Calculated properties

antipolar o-ZrO2 (Pbca) containing 12.5% Gd and 6.25% Ge on a cation basis plus compensating V_O on 3.12% of the O sublattice, stress-free, one quasi-random Zr26Gd4Ge2O62 cell by r2SCAN+rVV10 → crystal volume per cation-sublattice site 34.37 Å3
wurtzite AlN with 33.3% Dy on the cation sublattice, stress-free, one quasi-random Al32Dy16N48 cell, lowest unconstrained path found for polarization reversal in 48 formula units by r2SCAN+rVV10 (remark: 4f levels left out) → average volume per cation in the transition-state structure 25.61 Å3, axial ratio c/a at the transition state 1.600, calculated VBM–CBM gap (at the transition state) 2.9 eV
gadolinium-doped tetragonal ZrO2 (space group P42/nmc) with Gd on 12.5% of its cation sites and compensating vacancies on 3.12% of its O sites, clamped to the polar phase's (001) plane at -2% biaxial strain, in its own lowest orientation, one quasi-random Zr28Gd4O62 cell by r2SCAN+rVV10 → crystal volume per cation-sublattice site 33.76 Å3, average biaxial film stress σf (compressive negative) -3.7 GPa
layered hexagonal (held flat) AlN with Yb on 25% of the cation sites, stress-free, one quasi-random Al36Yb12N48 cell by r2SCAN+rVV10 → crystal volume per cation-sublattice site 22.55 Å3, c/a axial ratio 1.281
polar orthorhombic (Pca21) HfO2 with Al on 6.25% of the cation sites and compensating vacancies on 1.56% of the O sites, (111) film at +2% biaxial strain, one quasi-random Hf30Al2O63 cell by r2SCAN+rVV10 → crystal volume per cation-sublattice site 33.43 Å3, average polar distortion amplitude per anion, measured from the fluorite positions 0.206 Å, average biaxial film stress σf (compressive negative) 3.5 GPa
wurtzite-structure AlN containing 16.7 at.% magnesium and 8.33 at.% tantalum relative to total cations, (0001) film at -3% biaxial strain, one quasi-random Al36Mg8Ta4N48 cell, lowest unconstrained path found for polarization reversal in 48 formula units by r2SCAN+rVV10 → average volume per cation in the transition-state structure 21.58 Å3, axial ratio c/a at the transition state 1.698, calculated VBM–CBM gap (at the transition state) 2.1 eV
wurtzite Al0.67Sc0.33N doped with Zn on 6.25% of cation sites and charge-compensated by vacancies on 2.08% of the N sites, stress-free, one quasi-random Al29Sc16Zn3N47 cell by r2SCAN+rVV10 → crystal volume per cation-sublattice site 23.26 Å3, c/a axial ratio 1.528, average internal cell parameter u, in units of c 0.3970
ZrO2:(Sc,Ta) in the polar Pca2₁ phase, on 12.5% and 12.5% of cation sites respectively, stress-free, one quasi-random Zr24Sc4Ta4O64 cell, uniform polarization reversal through the tetragonal structure by r2SCAN+rVV10 → average volume per cation in the transition-state structure 33.51 Å3, calculated VBM–CBM gap (at the transition state) 4.2 eV